Simulation summary

With HSE06 on r2SCAN geometries, we obtain for an excess Ni atom in non-crystalline Y$_{2}$Si$_{2}$O$_{7}$ (q = +3, midgap Fermi level, mean over the most stable site in each supercell) (remark: not checked against measurements; a learned potential made the glass) an E$_{sol}$ (ref. free Ni atom) of -0.64 eV.
Calculations on an O atom (bonded to 3 Ga; 2.81 Å from the defect) at an O vacancy (charge 0; the missing O was bonded to 3 Ga; nearest metals Ga at 1.4 Å, Ga at 1.6 Å, Ga at 2.6 Å, Ga at 3.3 Å and Ga at 3.3 Å) in amorphous oxide of Ga and Zn in the atomic ratio 5:1 with LAK on r2SCAN geometries (remark: such values missed their lab check; a learned potential made the glass; includes a lasting rearrangement of the glass) yield an electric quadrupole coupling constant C_Q of the O-17 nucleus of 5.57 MHz.
With HSE06-D3(BJ)//r2SCAN+rVV10, we obtain for the reaction Sn-O-H* + GaMe3 → Sn-O-GaMe2* + CH4 (next cycle's ligand exchange; following O-H* + SnCl4 → O-SnCl3* + HCl and then O-SnCl3* + H2O → O-SnCl2(OH)* + HCl and then O-SnCl2(OH)* + H2O → O-SnCl(OH)2* + HCl and then O-SnCl(OH)2* + H2O → O-Sn(OH)3* + HCl; the grafted Sn is bonded to one O and one OH of the surface) on α-cristobalite SiO2(101) with 4.9 single silanols per nm² (1.63 nm² cell) (remark: not checked against measurements; the starting surface has a lower form) an energy of adsorption of the unreacted species (exothermic taken as negative) of -0.94 eV, an energy of the separated products relative to the separated reactants of -1.57 eV, a pre-desorption reaction energy E$_{rxn}$ (vs. separated reactants) of -1.77 eV and a desorption energy of the gas-phase product of 0.20 eV.
With ωB97X-D3(BJ), we obtain for the complex of AlBrF$_{2}$ with BBr$_{2}$F formed when AlF$_{3}$ and BBr$_{3}$ exchange ligands in the gas phase (singlet state) a B–F distance (bond formed in the reaction) of 1.32 Å and a bond order (Mayer) of the B–F bond formed on going from reactants to products of 1.31.
With r2SCAN-D4//ωB97X-D3(BJ), we obtain for the reactant complex of the gas-phase abstraction NbH3Cp2 + NH2 → NbH2Cp2 + NH3 (spin-1/2 state) (remark: not checked against measurements) an enthalpy minus the summed enthalpies of the isolated reactants, all at 298 K of -13.4 kJ mol⁻¹.
With PBE0-D3(BJ)/SMD//B3LYP-D4, we obtain for borosilicate glass B-O scission by HF (aqueous, cluster model B(OH)$_{2}$-OSi(OH)$_{3}$) (with 1 additional explicit H₂O, etchant 1 mol/L, alternative associative mechanism, not the lowest-barrier path found) (remark: this method missed its lab check) an overall free-energy barrier ΔG‡ (25 °C, largest climb from the reactants or any earlier minimum) of 73.6 kJ mol⁻¹.
Calculations on the aqueous conversion of [Ca(NH2OH)(OH)(H2O)6]⁺ (dodecahedral, singlet, ligand bound by 1 amine N, protonated at O on N) to [Ca(NH2O)(H2O)6]⁺ (capped trigonal prismatic, singlet, ligand bound by 1 O on N) (balanced by liquid water; ligand, in any protonation state: hydroxylamine) with PBE0-D3(BJ)/SMD//B3LYP-D4 with no outer waters (remark: not checked against measurements) yield a ΔG° at 25 °C of -7.0 kJ mol⁻¹.
Calculations on the gas-phase ligand exchange AlH(CH3)2 + (CH3)2NNH2 → AlH(CH3N(CH3)NH)(CH3) + CH4 with CCSD(T)//ωB97X-D3(BJ) yield a H(products) − H(reactants) at 298 K of -117.7 kJ mol⁻¹.
Calculations on H diffusion along the coincidence interface of Mo(110) with TiN(001) (matched at 12:10 surface cells, rotated by 26.2°, TiN strained by -1.9% and -4.1%) with RPBE (remark: the same calculation in r2SCAN missed its lab check; an idealized interface) yield an energy of substitutional H relative to the lowest-energy H configuration there of 1.19 eV and a relative energy of interstitial H, referenced to the most stable H state there of 0.00 eV.
Calculations on an O vacancy holding one H (charge 0; as H on metal; the missing O was bonded to 1 In, 1 Ga and 2 Zn; nearest metals Ga at 1.9 Å, Zn at 2.0 Å, Zn at 2.3 Å, In at 2.8 Å and Ga at 3.6 Å) in amorphous In-Ga-Zn-O (In:Ga:Zn = 1:3:6) with LAK on r2SCAN geometries (remark: not checked against measurements; a learned potential made the glass; it may ionize in a larger cell; this form is never the stable one in HSE06) yield a root-mean-square width of the entire electron spin resonance spectrum arising from indium, gallium and hydrogen hyperfine interactions of 626.1 mT, a standard deviation of the full EPR spectrum due to In, Ga and H hyperfine splittings excluding the largest-contributing nucleus of 6.5 mT and an unpaired-spin participation ratio relative to the cell size (about 150 atoms) of 0.036.
With DD-PBE0 on HSE06 geometries, we obtain for the ($\mathrm{Zr_{Al}}$–$\mathrm{Zr_{Al}}$) defect complex in AlN (charge +1, spin 1/2, about Cs symmetry, nucleus: N with 3 Al at 1.87 to 1.89 Å and 1 Zr at 2.09 Å, 2.09 Å from the atom with the most spin, mean of 2 alike) an a$_{iso}$(¹⁴N) of 7.62 MHz, a nitrogen-14 anisotropic hyperfine parameter (A∥ − a)/2 of 1.72 MHz, a C$_{Q}$(¹⁴N) of -0.97 MHz and a spin-up minus spin-down electron count in the atom's Voronoi cell of 0.034 electrons.
With RPBE//r2SCAN+rVV10, we obtain for the reaction HF(g) → HF(surface, split or whole) on tetragonal SrTiO$_{3}$(001) surface with TiO$_{2}$ termination, bare to begin with, plus 7.4 adsorbed HF per nm² (simulation cell with a 1.21 nm² cross-section parallel to the surface) (remark: not checked against measurements; a rebuilt layer, which a real surface needn't reach) a mean reaction energy between zero coverage and this coverage of -1.30 eV and a mean reaction energy between 5.0 nm⁻² and this coverage of -1.02 eV.
Calculations on the pre-reaction complex of the gas-phase protolysis RhCl3 + CH3CH2OH → Rh(CH3CH2O)Cl2 + HCl (spin singlet) with PBE0-D3(BJ)//ωB97X-D3(BJ) (remark: not checked against measurements; a ground state's spin is unsure) yield an enthalpy minus the summed enthalpies of the isolated reactants, all at 298 K of -105.4 kJ mol⁻¹.
With PW6B95-D3(BJ)//ωB97X-D3(BJ), we obtain for the homogeneous gas-phase silylation step MoO$_{2}$I$_{2}$ + Si$_{2}$Cl$_{6}$ → MoO$_{2}$(SiCl$_{3}$)I + SiCl$_{3}$I (remark: not checked against measurements; a lower saddle may exist) a singlet TS enthalpy relative to isolated reactants (T = 298 K) of 201.8 kJ mol⁻¹.
Calculations on an In atom (with a share of the trapped electrons; neighbours O at 2.07, 2.11, 2.21 and 2.64 Å; nearest metal In at 2.74 Å; 3.52 Å from the defect) at interstitial H (charge -1; as a hydroxyl; nearest metals Zn at 2.4 Å, Zn at 2.5 Å, Ga at 2.5 Å, In at 2.8 Å and Ga at 3.0 Å) in amorphous In-Ga-Zn-O (In:Ga:Zn = 2:1:3) with r2SCAN ΔSCF (remark: not checked against measurements; a learned potential made the glass; metals trap two of the electrons, and in HSE06 such forms are almost never as stable as charge +1; includes a lasting rearrangement of the glass; without the cell's charged background, about 0.2 eV higher per unit of positive charge) yield a core-electron binding energy shift ΔCEBE of In 3d from the In mean in the defect-free film of -0.13 eV.
With r2SCAN meta-GGA, we obtain for an O atom (bonded to 2 Ga and 1 Zn; 3.83 Å from the defect) at interstitial H (charge -1; as a hydroxyl; nearest metals Ga at 2.4 Å, Ga at 2.4 Å, Ga at 2.7 Å, Zn at 2.8 Å and Ga at 3.1 Å) in amorphous oxide of Ga and Zn in the atomic ratio 2:1 (remark: not checked against measurements; a learned potential made the glass; metals trap two of the electrons; includes a lasting rearrangement of the glass; without the cell's charged background, about 0.2 eV higher per unit of positive charge; with the core hole its sign may differ) an initial-state chemical shift of the O 1s binding energy from its mean in the defect-free film of -0.06 eV and an initial-state oxygen 1s core-electron binding energy minus that of the same atom without the defect of -0.06 eV.
Calculations on a Ga atom (neighbours O at 1.87, 1.90, 1.93 and 2.06 Å; H at 1.75 Å; nearest metal In at 3.17 Å; 1.75 Å from the defect) at an O vacancy holding two H (charge +2; as one H on metal and a hydroxyl; the missing O was bonded to 1 In and 2 Ga; nearest metals Ga at 1.8 Å, Ga at 2.0 Å, In at 2.6 Å, In at 3.3 Å and In at 3.3 Å) in amorphous In-Ga oxide (In:Ga = 2:1) with LAK ΔSCF on r2SCAN geometries (remark: not checked against measurements; a learned potential made the glass; includes a lasting rearrangement of the glass; without the cell's charged background, about 0.2 eV higher per unit of positive charge) yield a core-electron binding energy shift ΔCEBE of Ga 2p from the Ga mean in the defect-free film of 0.01 eV.
With r2SCAN+rVV10//rev-vdW-DF2, we obtain for the reaction Rh(EtCp)(chd)* → Rh(EtCp)* + chd* on Rh(111) precovered with 10.2 H per nm² (1.57 nm² cell, chd: 1,3-cyclohexadiene) (remark: the same calculation in rev-vdW-DF2 missed its lab check on clean surfaces' barriers; the energy of spin polarization is rev-vdW-DF2's; DFT didn't follow the whole path; the slab's lower magnetic state isn't used; it binds differently on the clean surface) a difference in gas-referenced transition-state energy between the covered and clean surfaces (covered − clean) of 0.22 eV.
Calculations on the ($\mathrm{H_{i}}$–$\mathrm{C_{O}}$) defect complex in alpha-Al$_{2}$O$_{3}$ in R$\bar{3}$c, no. 167 (N↑ − N↓ equivalent to 1 μB at q = -2 and 0 μB at q = -3) with HSE06 hybrid DFT (remark: one charge is never the lowest (negative U); the pair isn't bound at some charges; the carrier changes its orbital on the way; such barriers missed their lab check, and real ones can be far lower) yield a ΔE$_{b}$ for electron capture, q = -2 (classical, from potential energy curves along the configuration coordinate) of 0.01 eV, an electron capture barrier from Marcus theory (initial charge state -2) of 0.02 eV and a non-radiative hole-capture barrier by Marcus theory, starting from charge state -3 of 0.99 eV.
With r2SCAN meta-GGA, we obtain for the ($\mathrm{N_{O}}$–$\mathrm{N_{O}}$) defect complex in cubic In$_{2}$O$_{3}$ (C2-symmetric defect with net charge +1) a nitrogen–nitrogen bond distance in the defect centre of 1.410 Å and a net integrated spin magnetization of 1 μ_B.
Calculations on the band of the O-C stretch of CH2 bonded to two Mo and O (one mode per cell) at the reacting site after the step OMe* → H2C=O* + H* (earlier: OMe is adsorbed alone) on clean (110) surface of molybdenum (cell covering 1.1 square nanometres) with DFT (PBEsol) (remark: the product may have lower forms) yield a ⟨d⟩ of the stretching bonds of 1.426 Å.
With DD-r2SCAN, we obtain for the ($\mathrm{Si_{Ga}}$–$\mathrm{Fe_{Ga}}$) defect complex in beta-Ga$_{2}$O$_{3}$ (lowest formation energy configuration for each q) (remark: the pair may not be bound; the supercell may bias an open shell's anisotropy; not checked against measurements) a lowest principal value of the elastic dipole tensor for q = +2, E$_{F}$ = E$_{VBM}$ (positive = expansive) of -8.0 eV, an intermediate principal component of the defect elastic dipole in charge state +2, Fermi energy at the valence-band maximum, positive for a defect that expands the host of -7.0 eV and a P$_{1}$ in the +2 charge state for E$_{F}$ = E$_{v}$ (elastic dipole principal values ordered P$_{1}$ ≥ P$_{2}$ ≥ P$_{3}$, positive for dilatation of the crystal) of -2.2 eV.
With DD-PBE0 on HSE06 geometries, we obtain for Si on Hf's site next to a vacancy of O in HfO2 in Pca21 (charge +1, spin 1/2, on the O site with 4 Hf at a mean 2.18 Å, about C1 symmetry, nucleus: Hf with 6 O at 2.05 to 2.24 Å, 3.37 Å from the atom with the most spin) (remark: the electron may be partly the host's own) a spin-up minus spin-down electron count in the atom's Voronoi cell of 0.150 electrons.
With r2SCAN meta-GGA, we obtain for Cr migration by the vacancy mechanism in HfN in Fm-3m (on Hf's site, paired with a vacancy of Hf) (remark: not checked against measurements; activation energies built on it missed their lab check) a barrier to long-range 3D migration of 3.68 eV and a highest saddle-point energy for solute jumps, relative to the most stable solute–vacancy pair of 1.71 eV.